Simulation summary

With r2SCAN, we obtain for Hf<sub>2</sub>MnZn (P4/mmm) a colour CIELAB (L*) of 76, a colour CIELAB (a*) of 3, a colour CIELAB (b*) of 3 and a colour CIELAB (C*) of 4. With r2SCAN, we obtain for PbSc<sub>2</sub>S<sub>4</sub> (Pnma) a mean electron mass of 1.00 electron masses. With r2SCAN+rVV10, we obtain for Pr4CuBr5 (C2/m) a mean Bader charge (Pr) of 1.50 e, a mean Bader charge (Cu) of -2.05 e and a mean Bader charge (Br) of -0.79 e. Calculations on Ti2Co2Ir2ZnAl (P-4m2) with r2SCAN yield a shear modulus of 85.1 GPa, a Young's modulus of 224 GPa, a Poisson ratio of 0.32, a density of 10.7 g/cm³, a hydrostatic bulk modulus of 203 GPa and a universal anisotropy index of 1.3. Calculations on Rb<sub>2</sub>Pd<sub>4</sub>U<sub>6</sub>Se<sub>17</sub> (P4/mnc) with r2SCAN+rVV10 yield a nearest neighbours (Pd–Se) of 2.47 Å, a nearest neighbours (U–Se) of 2.81 Å and a nearest neighbours (Rb–Se) of 3.39 Å. With r2SCAN, we obtain for the 99Ru Mössbauer spectrum of LaRuGa (P4/nmm) an isomer shift against Ru metal (Ru) of -0.35 mm/s, a quadrupole coupling (Ru) of 0.88 mm/s, a field gradient Vzz (Ru) of 11.4 ×10²¹ V/m² and a field gradient's asymmetry (Ru) of 0.00. With r2SCAN+rVV10, we obtain for C16H9NO2S (P-1) a mean Bader charge (C) of 0.17 e, a mean Bader charge (H) of 0.07 e, a mean Bader charge (O) of -1.19 e, a mean Bader charge (N) of -1.26 e and a mean Bader charge (S) of 0.27 e. Calculations on Ti3VFe2 (P4/mmm) with r2SCAN yield a mean Bader charge (Ti) of 1.14 e, a mean Bader charge (V) of -0.54 e and a mean Bader charge (Fe) of -1.44 e. Calculations on NpH2Br (R-3m) with HSE06 yield a computed band gap of 2.7 eV. Calculations on Sc6BiAs3P2 (C2/m) with r2SCAN yield a volume of 21 Å³ per atom. Calculations on La<sub>3</sub>Co<sub>2</sub>B<sub>2</sub>N<sub>3</sub> (I4/mmm) with r2SCAN yield an absorption of a small sphere in water (400 to 700 nm) of 17 μm²/μm³ and an absorption of a small sphere in water (700 to 1350 nm) of 5.1 μm²/μm³. With r2SCAN + spin-orbit coupling, we obtain for barium diselenide (C2/m) a valence spin splitting of 0.00 meV, a valence spin splitting coefficient α of 0.00 eV Å, a conduction spin splitting of 0.00 meV and a conduction spin splitting coefficient α of 0.00 eV Å.